First-principles data

Y2InSn2 [P4/mbm], neutral Sn vacancy, 30-atom cell, from the pure elements
functional: PBEsol
remark: doubtful
formation energy: 1.30 eV

Y-Ir-Ni-Al compound Y2IrNiAl [Imm2], (100) face, 4.1 Å thick film
functional: vdW-DF2
work function: 3.56 eV

Nb4W3C3N4 [P3m1], zirconium-for-tungsten substitution (Zr_{W}) (site 3 of 3), doped with 8.33% zirconium
functional: r2SCAN+rVV10
density of states within about 0.4 eV of the Fermi level: 0.212 states/eV per atom

Pt-Ag compound Pt3Ag2 [R-3m]
functional: PET-OMat-S (machine-learned potential)
formation energy: -0.04 eV per atom

magnesium cadmium zinc oxide (MgCdZn4O6), (100) thin film, thickness ≈ 13 Å, indexed as {001} in the underlying tetragonal cell, Ni substituted for the outermost Zn
functional: PBEsol
net magnetic moment: 0.30 μB per atom

NiAs-type TiSe, iridium-for-titanium substitution (Ir_{Ti}), 1 in every 18 substituted
functional: r2SCAN+SOC
remark: doubtful: the cells may differ in a second way, such as a distortion that only some of them made, so their differences needn't come from the stated change
density of states within about 0.4 eV of the Fermi level: 0.730 states/eV per atom

Mo2ReSSe5 [Cm], freestanding sheet, 1-layer
functional: r2SCAN+D3(BJ)
remark: doubtful
work function: 4.20 eV

potassium lithium rhodium oxide (K2Li2RhO4) [C2/m], sodium-for-lithium substitution (Na_{Li}), doped with 25% sodium
functional: SCAN
calculated widest gap near the Fermi level: 0.984 eV
calculated gap between filled and empty levels: 0.269 eV

Ti-Ru compound Ti3Ru [Immm]
functional: r2SCAN
density of states within about 0.2 eV of the Fermi level: 1.006 states/eV per atom
mean Fermi velocity: 2.734 10⁵ m/s

Sr3HfFe2O9 [P-3m1], neutral Fe vacancy, 45-atom cell
functional: PBEsol+DMFT
largest lasting moment of a d shell in the paramagnet: 3.130 μB
largest instantaneous moment of a d shell: 3.367 μB

Mg-La-Al compound MgLa2Al [P4/mmm]
functional: vdW-DF-cx
density of states within about 0.2 eV of the Fermi level: 0.969 states/eV per atom
mean Fermi velocity: 2.513 10⁵ m/s

yttrium cobalt silicide (YCoSi) [P4/nmm], (100) face, 3.9 Å thick film
functional: LDA
density of states within about 0.2 eV of the Fermi level: 0.797 states/eV per atom

NbIr4Al5 [P4/mmm], (110) surface, 6.3 Å film
functional: r2SCAN
density of states within about 0.2 eV of the Fermi level: 0.602 states/eV per atom

Cs2OsCl5Br [I4mm], (100) surface, 10.9 Å film
functional: HSE06
calculated band gap: 1.30 eV

hafnium titanium molybdenum silicide (Hf4TiMoSi4) [P4/m]
functional: mBEEF
density of states within about 0.4 eV of the Fermi level: 0.497 states/eV per atom
energy of mixing from Hf5MoSi4 and Ti5MoSi4 in the P4/m structure: -16.87 meV/atom

GaAl3P2As2 [Cmm2], neutral P-on-As antisite, 32-atom cell
functional: HSE06
calculated widest gap near the Fermi level: 1.970 eV
calculated gap between filled and empty levels: 1.970 eV

half-Heusler MnPtSn [F-43m]
functional: PBEsol+DMFT
largest lasting moment of a d shell in the paramagnet: 3.897 μB
largest instantaneous moment of a d shell: 4.000 μB

zinc copper nickel selenide (Zn2Cu3NiSe8) [Imm2]
functional: PBEsol
volume: 19.1 Å³ per atom

thallium chromium osmium oxide (TlCrOsO6) [P312]
functional: PET-OMat-S (machine-learned potential)
volume: 15.0 Å³ per atom

Hf3Ni4Si4 [Immm], neutral Ni vacancy, 33-atom cell
functional: r2SCAN-L
density of states within about 0.4 eV of the Fermi level: 0.399 states/eV per atom

Mg4NiCu [P4/mcc]
functional: r2SCAN
lattice constant a: 6.302 Å
lattice constant c: 5.238 Å
density: 3.503 g/cm³
mean distance to the nearest neighbour: 2.622 Å
shortest distance between two atoms: 2.619 Å

Ni-Cu-Sn compound Ni3CuSn3 [Cm], (010) face, 10.1 Å thick film
functional: r2SCAN
work function: 4.57 eV

W-Fe-Al compound WFe2Al [P4/mmm], (110) face, 4.0 Å thick film
functional: r2SCAN
density of states within about 0.2 eV of the Fermi level: 0.647 states/eV per atom
spin polarisation near the Fermi level: 12.55 %
largest spin moment on one atom: 2.626 μB

tantalum tin selenide (TaSnSe2) [P-6m2], (11-20) face, 6.8 Å thick film
functional: r2SCAN+SOC
density of states within about 0.2 eV of the Fermi level: 0.351 states/eV per atom

platinum gallium silicide (PtGaSi) [P4/nmm], (101) face, 10.1 Å thick film
functional: MVS
calculated band gap: 0.00 eV

Li2MgZnN2 [R3m], (11-20) surface, 6.9 Å film
functional: r2SCAN
electron affinity: 2.18 eV

Ta-Nb-Rh-Co compound Ta2NbRh2Co7 [P4mm], neutral tantalum-on-niobium antisite (Ta_{Nb}), 48-atom cell, chemical potentials of the pure elements
functional: PBEsol
formation energy: -0.27 eV

Pt-Cu compound PtCu3 [I4/mmm], (100) face, 3.7 Å thick film
functional: r2SCAN+SOC
work function: 4.89 eV

hafnium titanium selenide (Hf3TiSe8) [P-3m1], neutral vacancy on the hafnium sublattice (V_{Hf}) (site 2 of 2), 36-atom cell, chemical potentials of the pure elements
functional: r2SCAN+D3(BJ)
formation energy: 8.16 eV

strontium copper germanide (SrCu3Ge2) [C2/m]
functional: HSE06
density of states within about 0.4 eV of the Fermi level: 0.324 states/eV per atom

Ti-Cu compound TiCu5 [F-43m], vanadium-for-titanium substitution, 1 in every 4 substituted
functional: r2SCAN
remark: doubtful: the average over energy may be far from the value at the Fermi level itself, and can even change the other way
density of states within about 0.4 eV of the Fermi level: 0.591 states/eV per atom

RbCaCO3F [P-6m2], (11-20) face, 10.2 Å thick film
functional: r2SCAN+D3(BJ)-ATM
surface energy: 0.56 J/m²